Simulation summary

According to r2SCAN+D3(BJ), a 2D slab of tetragonal BaSnF4 in P4/nmm (2-layer-thick film) has a cleavage energy of 0.3 J m⁻².
According to DFT (LDA), a 2D slab of rhombohedral Bi2Te3 in R-3m (2-layer-thick film) has a cleavage energy of 0.3 J m⁻².